B16Se15S (Cm) was studied in r2SCAN+D4, where its ΔHf equals -0.2 eV atom⁻¹.

SrAu2Ga (Pnma) was studied in DFT (r2SCAN), where its ΔHf equals -0.7 eV atom⁻¹.

β-Gd₂B₄O₉ was studied in DFT (r2SCAN), where its ΔHf equals -3.1 eV atom⁻¹.

La (Im-3m) (no spin) was studied in DFT (r2SCAN), where its ΔHf equals 0.1 eV atom⁻¹.

Within r2SCAN+rVV10, GeNbSe₆ (P1̄) is found to have a ΔHf of -0.4 eV atom⁻¹.

Within HSE06+D3, chalcopyrite copper aluminum diselenide (I4̄2d) is found to have a ΔHf of -0.8 eV atom⁻¹.

Within DFT (r2SCAN), MgPd14Pt (P4/mmm) is found to have a ΔHf of -0.1 eV atom⁻¹.

ZnInAlSe4 (I-4) was studied in r2SCAN+rVV10, where its ΔHf equals -0.9 eV atom⁻¹.

CuBS2 (I-42d) was studied in DFT (r2SCAN), where its ΔHf equals -0.5 eV atom⁻¹.

Within DFT (PBEsol), Hf₄Zr₆Ga₃Sb₃ (P6̄2m) is found to have a ΔHf of -0.6 eV atom⁻¹.

Within DFT (r2SCAN), Sr₂PtZn₃ (Cm) is found to have a ΔHf of -0.5 eV atom⁻¹.

Within DFT (r2SCAN), La₅Si₄ (P4₁2₁2) is found to have a ΔHf of -0.8 eV atom⁻¹.

In₁₆Te₈Se₁₅S (Cm) was studied in HSEsol, where its ΔHf equals -0.6 eV atom⁻¹.

Within r2SCAN+rVV10, AuInSe₂ (Ibam) is found to have a ΔHf of -0.4 eV atom⁻¹.

Y2GeSe4 (Fd-3m) was studied in r2SCAN+rVV10, where its ΔHf equals -1.5 eV atom⁻¹.

Within r2SCAN+rVV10, LaAu₃Si₂ (C2/m) is found to have a ΔHf of -0.6 eV atom⁻¹.

Within r2SCAN+rVV10, Ge₃SiTe₄ (R3m) is found to have a ΔHf of 0.0 eV atom⁻¹.

NbWO5 (P-1) was studied in r2SCAN+U, where its ΔHf equals -2.5 eV atom⁻¹.

Pt₅In (Cmmm) was studied in DFT (r2SCAN), where its ΔHf equals -0.3 eV atom⁻¹.

Ag₂Al₂Se₃S (C2) was studied in HSE06+D3, where its ΔHf equals -0.7 eV atom⁻¹.

Within DFT (r2SCAN), Sr2CaO3 (P-3m1) (no spin) is found to have a ΔHf of -3.0 eV atom⁻¹.

Within DFT (r2SCAN), MgCdZn₂Te₄ (I4̄2m) is found to have a ΔHf of -0.7 eV atom⁻¹.

LaSb₃O₉ (Cmcm) was studied in DFT (r2SCAN), where its ΔHf equals -2.0 eV atom⁻¹.

Mg₁₂Cd₄Te₁₅Se (R3m) was studied in HSEsol, where its ΔHf equals -0.9 eV atom⁻¹.

Within DFT (r2SCAN), HfZn (Pm3̄m) is found to have a ΔHf of -0.2 eV atom⁻¹.

Nb6FeRh (Pm-3) was studied in r2SCAN+rVV10, where its ΔHf equals -0.1 eV atom⁻¹.

Within DFT (r2SCAN), ScMg₂Al (Pmmm) is found to have a ΔHf of -0.2 eV atom⁻¹.

Within r2SCAN+rVV10, La3Pt4In7 (C2/m) is found to have a ΔHf of -0.9 eV atom⁻¹.

Pr₂₄Mg₇Ir (P4/mmm) was studied in DFT (r2SCAN), where its ΔHf equals 0.0 eV atom⁻¹.

Within hybrid DFT (HSE06), MgMnO₃ (R3̄) is found to have a ΔHf of -2.2 eV atom⁻¹.

Within r2SCAN+rVV10, Cs₂AgHg₂Br₈ (C2/m) is found to have a ΔHf of -1.0 eV atom⁻¹.

Within r2SCANh, Mg8Cd4Zn3SnS16 (I-4m2) is found to have a ΔHf of -1.2 eV atom⁻¹.